With DFT-HSE06, we obtain for TlPb2Cl5 [P21/c] a computed band gap of 4.19 eV.